Computed values

compound  space group  system  theory  remark  Seebeck coefficient at 300 K (doping 1e+18 per cm³) [μV/K]  Seebeck coefficient at 300 K (doping 1e+19 per cm³) [μV/K]  Seebeck coefficient at 300 K (doping 1e+20 per cm³) [μV/K]  Seebeck coefficient at 300 K (doping 1e+21 per cm³) [μV/K]
ScHCl  R-3m, No. 166  free holes  HSE06+SOC  -  -29  -29  -27  11
MgTa₂N₄  Cmcm, No. 63  electrons in the conduction band  HSE06+SOC  -  -476  -280  -107  -30
SnNb3S6  P63/mcm  electrons  r²SCAN+SOC  The undoped crystal's own electrons and holes change the coefficient by 10 μV/K or more up to 10²¹ per cm³ at 300 K, up to 10²¹ at 600 K and up to 10²¹ at 900 K, and the second set's often at heavier doping and lower temperature too. Those values, of which some even have their sign reversed, hang on the overlap, and on giving electrons and holes the same relaxation time. r2SCAN can close a real gap. HSE06 gives these bands no gap  14  14  14  18
Rh₃Bi₂S₂  C2/m, No. 12  free holes  r²SCAN+SOC  The undoped crystal's own electrons and holes change the coefficient by 10 μV/K or more up to 10²¹ per cm³ at 300 K, up to 10²¹ at 600 K and up to 10²¹ at 900 K, and the second set's often at heavier doping and lower temperature too. Those values, of which some even have their sign reversed, hang on the overlap, and on giving electrons and holes the same relaxation time. r2SCAN can close a real gap  5  5  5  2